Computed values

PET-MAD-S 1.6 (machine-learned potential) run on ScInCS (P2/m, #10), +0.5% axial strain in the [001] direction finished: strain energy = 0.232 meV per atom, uniaxial stress σ (positive in tension) = 0.910 GPa
r²SCAN run on YVO4 (I4_1/amd, #141), -2% (100) biaxial strain (remark: doubtful: two programs disagree under PBEsol) finished: strain energy = 12.54 meV per atom
r2SCAN+rVV10 run on h-BN (P63/mmc), -1.5% biaxial strain in the (0001) plane finished: strain energy = 15.01 meV per atom, average in-plane stress (tensile positive) = -18.31 GPa
SevenNet-l3i5+D3(BJ) (machine-learned potential) run on Hf3ZrS8 (R-3m), +1.2% uniaxial strain along [1-100] finished: strain energy = 1.129 meV per atom, uniaxial stress σ (positive in tension) = 1.364 GPa
PET-OMat-S (machine-learned potential) run on Au3InBi (P3m1, #156), +1% (0001) biaxial strain finished: strain energy = 0.985 meV per atom, average in-plane stress (tensile positive) = 0.636 GPa
PET-OMAD-S (machine-learned potential) run on Ca6MoWO12 (R-3, #148), +2% axial strain in the [11-20] direction finished: strain energy = 2.359 meV per atom, uniaxial stress σ (positive in tension) = 2.815 GPa
SevenNet-0+D3(BJ) (machine-learned potential) run on CIF3 (Cmc21), +1.5% biaxial strain in the (010) plane finished: strain energy = 0.400 meV per atom, average in-plane stress (tensile positive) = 0.191 GPa
PET-OMat-S (machine-learned potential) run on Rb3RhO4 (I4/mmm), -3% uniaxial strain along [100] finished: strain energy = 3.671 meV per atom, uniaxial stress σ (positive in tension) = -1.874 GPa